First-principles data

A neutral Sn vacancy (site 1 of 2) in Mg4GaSn3 (space group P4/mmm) (32-atom cell) was studied in DFT-r2SCAN (remark: doubtful), where its density of states within about 0.4 eV of the Fermi level equals 0.399 states/eV per atom.
Within HISS, a V(S)^{×} center (site 3 of 3) in Pb7S5Se2 (space group R-3m, rhombohedral) (supercell size: 42 atoms) is found to have a calculated widest gap near the Fermi level of 0.581 eV and a calculated gap between filled and empty levels of 0.581 eV.
An Ag(Pb) center (7-fold site) in Pb3Zr2TiO9 (space group Cm, monoclinic) (1 out of 9) was studied in DFT-r2SCAN, where its net spin moment of the cell equals 1 μB and its largest spin moment on one atom equals 0.323 μB.
Within DFT-HSE06, a (11-20) slab of In4PAs3 (space group R-3m, rhombohedral) (7.9-Å-thick slab) is found to have a calculated band gap of 0.0 eV.
Within r2SCAN+D3(BJ)-ATM, a (1 1 1) slab of Pd6Zn2B (space group Fm-3m, cubic) (4.6-Å-thick slab) is found to have a work function of 5.0 eV.
Within HSE06+D3(BJ), a 2D sheet of AuI (space group C2/m, monoclinic) (4 layers thick) is found to have a mean electron mass of 0.96 m_e.
Within DFT-r2SCAN, a Cd(Pd) center in B2 PdAl (space group Pm-3m, cubic) (1 out of 16) is found to have a density of states within about 0.4 eV of the Fermi level of 0.304 states/eV per atom.
Within HSE06+D3, Hf2S3Te (space group Pm, monoclinic) is found to have a volume of 25 Å³/atom.
Within DFT-PBEsol, Se substituting for Br in Fr2LaAgBr6 (space group Fm-3m) (1 in 18) is found to have a net spin moment of the cell of 1 μB and a largest spin moment on one atom of 0.292 μB.
A V(Ba)^{×} center in Ba3SrAu4 (space group Im-3m, cubic) (supercell size: 32 atoms) was studied in DFT-r2SCAN, where its mean outward shift of the defect site's first shell of neighbours equals 0.163 Å and its largest shift of a host atom equals 0.266 Å.
A Pb(Li) center in LiNbO3-type LiUO3 (1 out of 8) was studied in MACE-MPA-0 (machine-learned potential), where its substitution energy equals 3.7 eV.
Ti3GeC (space group Cmcm, orthorhombic) was studied in DFT-PBEsol, where its elastic Debye temperature equals 603.6 K.